1. tetragonal Sr5Ag4In (P4/mmm): r2SCAN average QTAIM charge of Sr 1.29 e, average QTAIM charge of Ag -1.27 e, average QTAIM charge of In -1.35 e
2. hexagonal Mg2Ni3P (P63/mmc): r2SCAN average QTAIM charge of Mg 1.60 e, average QTAIM charge of Ni -0.75 e, average QTAIM charge of P -0.95 e
3. AuAsF6 (Ia-3): r2SCAN average QTAIM charge of Au 0.86 e, average QTAIM charge of As 3.24 e, average QTAIM charge of F -0.68 e
4. monoclinic Ba2SnGeN (P21/m): r²SCAN+rVV10 average QTAIM charge of Ba 1.29 e, average QTAIM charge of Sn -0.74 e, average QTAIM charge of Ge -0.17 e, average QTAIM charge of N -1.66 e
5. tetragonal Ru3AlSi2 (P4/mmm): r2SCAN average QTAIM charge of Ru -1.26 e, average QTAIM charge of Al 2.10 e, average QTAIM charge of Si 0.84 e
6. CaFe4Ga8 (I4/mmm): r2SCAN average QTAIM charge of Ca 1.32 e, average QTAIM charge of Fe -0.07 e, average QTAIM charge of Ga -0.13 e
7. trigonal Pb3Zn3PoO6(PO4)2 (P321): r2SCAN average QTAIM charge of Pb 1.51 e, average QTAIM charge of Zn 1.38 e, average QTAIM charge of P 3.85 e, average QTAIM charge of Po 3.01 e, average QTAIM charge of O -1.38 e
8. trigonal Zr8C3As2N3 (P-3m1): r2SCAN average QTAIM charge of Zr 1.87 e, average QTAIM charge of C -2.08 e, average QTAIM charge of As -1.42 e, average QTAIM charge of N -1.97 e
9. triclinic Mg2(SO3)(SO4) (P-1): r2SCAN average QTAIM charge of Mg 1.79 e, average QTAIM charge of S 3.38 e, average QTAIM charge of O -1.47 e
10. monoclinic Ti2FeAs (P21/m): r2SCAN average QTAIM charge of Ti 1.30 e, average QTAIM charge of Fe -1.10 e, average QTAIM charge of As -1.49 e
11. Na4ScPu3S8 (R-3m): r2SCAN average QTAIM charge of Na 0.87 e, average QTAIM charge of Sc 1.89 e, average QTAIM charge of Pu 1.81 e, average QTAIM charge of S -1.35 e
12. orthorhombic YRuSn2 (Cmcm): r2SCAN average QTAIM charge of Y 1.66 e, average QTAIM charge of Ru -1.18 e, average QTAIM charge of Sn -0.24 e